Calculated properties

rVV10 gives triclinic GaAl<sub>3</sub>P<sub>4</sub>S<sub>12</sub>Se<sub>4</sub> (P1) a theoretical E<sub>g</sub>^dir of 2.144 eV.

vdW-DF2 gives hexagonal niobium(IV) telluride (NbTe<sub>2</sub>) (P6<sub>3</sub>/mmc) (+1% biaxial strain in the (0001) plane) a DOS within ~0.4 eV of E<sub>F</sub> of 0.695 states/eV per atom.

DFT (r2SCAN) predicts that orthorhombic Cu<sub>4</sub>Ni<sub>3</sub>Ru (Cmm2) (+2.25% shear strain between [010] and [100]) has a total magnetic moment per atom of 0.35 μB per atom.

M05-2X predicts that trigonal Pb<sub>2</sub>Zn<sub>2</sub>SSe<sub>3</sub> (P3m1) has a theoretical E<sub>g</sub>^dir of 4.010 eV.